Hf₅N₃Sc₂ (space group R3̄m) was studied in PET-MAD-S 1.6 (machine-learned potential), where its lowest zone-center optical phonon frequency (negative if imaginary) equals 36.49 cm⁻¹.
AsCaHg (space group C2/m) was studied in SevenNet-l3i5+D3(BJ) (machine-learned potential), where its lowest zone-center optical phonon frequency (negative if imaginary) equals 43.50 cm⁻¹.
Within DFT (LDA), SrPbH6 (space group R-3) (remark: doubtful) is found to have a lowest zone-center optical phonon frequency (negative if imaginary) of 96.22 cm⁻¹.
C₁₀H₄Br₂N₄S₄ (space group P2₁/c) (at 3 GPa) was studied in r²SCAN+D3(BJ), where its lowest zone-center optical phonon frequency (negative if imaginary) equals 41.34 cm⁻¹.
AgBrGa₂S₃ (space group Cm) was studied in PET-MAD-S 1.6 (machine-learned potential), where its lowest zone-center optical phonon frequency (negative if imaginary) equals 33.01 cm⁻¹.
Within PET-OMat-S (machine-learned potential), CrNiPPt₄ (space group P4/mmm) is found to have a lowest zone-center optical phonon frequency (negative if imaginary) of 64.34 cm⁻¹.
MgPt8 (space group I4/mmm) was studied in EAM (force field), where its lowest zone-center optical phonon frequency (negative if imaginary) equals 71.35 cm⁻¹.
As₃Be₄Na (space group P4/mmm) was studied in DFT-PBEsol, where its lowest zone-center optical phonon frequency (negative if imaginary) equals 62.42 cm⁻¹.